Computed values

We ran r2SCAN on trigonal Ag₂GeTeO₆ (P3̄1c) (temperature: 600 K) and found that its 50% thermal conductivity accumulation frequency is 187 cm^-1 and its 90% thermal conductivity accumulation frequency is 358 cm^-1.

When monoclinic CoNiY₂O₆ (P2₁/c) (temperature: 300 K) is calculated with r2SCAN+U, the phonon frequency below which 50% of the heat is carried for a grain size of 100 nm is 93 cm^-1 and the phonon frequency below which 90% of the heat is carried for a grain size of 100 nm is 265 cm^-1.

We ran r2SCAN on Mg2ZnBN3 (P63/mmc) (at 600 K) and found that its median speed of the phonons responsible for heat conduction along the easiest heat-flow direction is 2.8 km s⁻¹ and its median τ of heat-carrying phonons along the κ_max direction is 4.7 ps.

We ran r2SCAN+SOC on electron carriers in monoclinic CdCu₂GeTe₃Se (Cm) (remark: The undoped crystal's own electrons and holes change the coefficient by 10 μV/K or more up to 10¹⁹ per cm³ at 300 K, up to 10¹⁹ at 600 K and up to 10²⁰ at 900 K, and the second set's often at heavier doping and lower temperature too. Those values hang on the gap, and on giving electrons and holes the same relaxation time. r2SCAN usually makes a gap too narrow. HSE06 gives these bands a gap of 0.52 eV) and found that its highest power factor normalised by the relaxation time at 300 K is 2.9 ×10¹⁰ W/(m K² s), its highest power factor normalised by the relaxation time at 600 K is 9.6 ×10¹⁰ W/(m K² s) and its highest power factor normalised by the relaxation time at 900 K is 17 ×10¹⁰ W/(m K² s).